DFT results

compound; symmetry; system; functional; remark; result
bare W(110); -; "C atom (bonded to H and 2 C, and to 2 W of the surface; C-C 1.48 to 1.52 Å, C-surface W 2.29 to 2.49 Å) of intact adsorbed RuCp2, coverage 0.88 per nm²"; r2SCAN ΔSCF on r2SCAN+rVV10 geometries; "its lab check passed, but had no case like this; partly dissociated, with a bond stretched by over 18%"; E_B(C 1s) (E_F = 0, calibrated to one experimental line) 284.86 eV
gaseous Li(OH); -; -; PBE0-D3(BJ); -; "electric dipole moment 4.50 D; energy of the highest occupied molecular orbital -6.29 eV; calculated HOMO–LUMO gap 5.39 eV; zero-point vibrational energy 33.9 kJ/mol; S° at T = 298 K 211 J/(mol K); ω of the strongest IR band (harmonic) 326 cm⁻¹"
wet-etch step in which HF in water breaks the Y-O bond of the Y2O3 cluster model YCl2(H2O)-OY(OH)2(H2O); -; +3 explicit H₂O, c(etchant) = 1 mol/L, metal first coordinates the entering group, alternative to the most favorable path found; LC-ωPBE-D3(BJ)/SMD//B3LYP-D4; "this method missed its lab check; the metal has fewer neighbors than in many solids, so may react far more easily than its film; the metal may hold too few waters; ωB97M-V's barriers on metals are below measured ones; forms with a further bridge, which can be much lower, were left out"; Gibbs free energy barrier at 25 °C (largest rise from the reactants or any preceding minimum) 46.2 kJ/mol
fcc Ir(111) / Rh2Si-terminated MnP-type RhSi(101) junction; -; bottom-to-top order, commensurate at 12:3 surface unit cells, ≤1.8% strain, close-packed directions aligned; RPBE; "the same calculation in r2SCAN missed its lab check; an idealized interface"; work of adhesion between the lower Ir and the upper RhSi 2.94 J/m²
gaseous W(OH); -; name: hydroxotungsten; B2GP-PLYP-D3(BJ)//ωB97X-D3(BJ); not checked against measurements; vertical electron detachment energy of the anion 1.09 eV
gas-phase dissociative electron attachment e⁻ + GeMe3(OSiMe3) → GeMe3⁻ + OSiMe3; -; -; B2GP-PLYP-D3(BJ)//ωB97X-D3(BJ); not checked against measurements; thermochemical reaction threshold ΔE(0 K) 3.75 eV
V2AlC; P6_3/mmc, hexagonal; Al-site Si; r2SCAN; not checked against measurements; heat of solution of silicon (references: bulk Si and bulk Al) 0.07 eV
amorphous SiO2 with 4.1 OH/nm²; -; "band of the antisymmetric C-H stretch of CH3 bonded to N (the higher in wavenumber of 2 such; 4 modes per cell) at the reacting site after the step O-H* + SiMe2(NMe2)2 → O-SiMe(NMe2)2* + CH4, 1.5 nm² surface cell"; rev-vdW-DF2; "such values missed their lab check in r2SCAN+rVV10; one small patch, and a learned potential made the glass; the product may have lower forms"; ω_harm (intensity-weighted mean) 3029 cm⁻¹
BCl3 on the wurtzite ZnO(10-10) facet, hydroxylated with 3.0 terminal and 3.0 bridging OH per nm² and carrying 3.0 H2O per nm²; -; adsorbed as the whole molecule, 0.75 per square nanometre; rev-vdW-DF2//r2SCAN+rVV10; "not checked against measurements; at best metastable, as a reacted form is lower in r2SCAN+rVV10; a bond of the surface opens"; E_ads (negative for stable adsorption) -1.63 eV
T-phase (P42/nmc) Hf0.5Zr0.5O2 (100) film with 8 layers of metal ions and vacuum on both sides; -; -1.5% equibiaxial strain, adsorbate-free, plane-by-plane Hf/Zr alternation, hkl relative to a 3.6 × 3.6 × 5.2 Å cell; HSE06 on r2SCAN+rVV10 geometries; not checked against measurements; E_bulk(parent crystal, same strain) − E_bulk(monoclinic P21/c, unstrained) 138.5 meV per cation
clean (10-10) face of GaN; -; "reaction N2H4(g) → N2H3* + H* (dissociative adsorption; N2H3 goes to the Ga atom and H to the N atom) at two bonded surface atoms (bare Ga and bare N), 1.32 nm² supercell"; r2SCAN+rVV10; -; "new N-Ga bond length in the product 1.93 Å; new H-N bond length in the product 1.02 Å"
ligand substitution reaction [Ru(NH2OH)2(H2O)4]³⁺ + NH2OH → [Ru(NH2OH)3(H2O)3]³⁺ + H2O in water; -; ligand, in any protonation state: hydroxylamine; r2SCAN-D4/SMD//B3LYP-D4 with 12 explicit outer waters; "the same calculation in ωB97M-V/SMD missed its lab check; the method's mean absolute error on like measurements is 1.9 log units"; log stability constant (log₁₀ K) at 25 °C 7.0